DFT results

| compound | space group | case | theory | result |
|---|---|---|---|---|
| trigonal ScHf3Al8 | #156 | neutral N at an interstitial site, 36-atom cell | HSE06 | density of states within about 0.4 eV of the Fermi level 0.277 states/eV per atom |
| SrAu2Ag2 | I4/mmm | (100) surface, 8.3 Å film | PBEsol | mean distance to the nearest neighbour 2.795 Å; distance between the film's outermost nuclei 6.455 Å; shortest distance between two atoms 2.661 Å |
| monoclinic In3GaTeSe3 | #6 | two-dimensional (2D) nanosheet, 1 layer | r²SCAN+rVV10 | theoretical smallest direct gap 2.105 eV |
| triclinic Ti2Nb8Ge3Si3 | #1 | neutral H at an interstitial site, 32-atom cell | r2SCAN | largest shift of a host atom 0.058 Å |
| orthorhombic LaYO3 | Pnma | (001) surface, 11.7 Å film | WC | electron affinity 1.38 eV |
| hexagonal Ti2PtNiAl2 | #187 | - | r2SCAN | lattice constant a 4.339 Å; lattice constant c 5.361 Å |
| (101)-oriented tetragonal Sc3ZnAl2 surface | #123 | 12.5 Å film | HSE06 | density of states within about 0.2 eV of the Fermi level 0.528 states/eV per atom |
| Sc2PdAu | P4/mmm | neutral Au-on-Sc antisite, 32-atom cell, from the pure elements | PET-OMat-S (machine-learned potential) | formation energy 0.39 eV |